Simulation summary

crystal; symmetry; case; method; remark; result
AgBi2S3Cl; P2_1/m; -; HSE06 with spin–orbit coupling; -; S (undoped, 600 K) -5 uV/K
amorphous Al0.9Nb0.1O1.6 on monolayer MoS2; -; -; r²SCAN; "a learned potential made the glass; this method failed its lab check"; "insulator mass density ρ 3.175 g cm⁻³; optical permittivity of the dielectric 2.882"
ordered W0.5Mo0.5S2; P-6m2; hole carriers; r2SCAN with spin–orbit coupling; The undoped crystal's own electrons and holes change the coefficient by 10 μV/K or more up to 10¹⁸ per cm³ at 900 K, and the second set's often at heavier doping and lower temperature too. Those values hang on the gap, and on giving electrons and holes the same relaxation time. r2SCAN usually makes a gap too narrow. HSE06 gives these bands a gap of 1.34 eV; peak τ-scaled power factor σS²/τ at 300 K under the constraint abs(S) ≥ 100 μV K⁻¹ 3.5 ×10¹⁰ W/(m K² s)
UAuSi; P-6m2; -; r²SCAN; -; ε_1 at 633 nm 4.4
Pr3WO6(BO3); P6_3; neutral V_W defect, W-rich regime; r²SCAN; -; formation energy before relaxation 18.83 eV
Fe13Co2; C2/m; -; r2SCAN with spin–orbit coupling; -; orbital moment per Co atom for M ∥ [1 0 −0.82] 0.071 μ_B
CoNiRhPt; I-4m2; -; r²SCAN; -; "EFG tensor eigenvalue V_zz for Pt 6.93 ×10²¹ V/m²; asymmetry parameter η of the Pt EFG tensor 0.00"
Ba2GeTe2S2; P2_1/m; hole carriers; HSE06 with spin–orbit coupling; -; Seebeck coefficient (1e+21 cm⁻³ doping, 300 K) 19 uV/K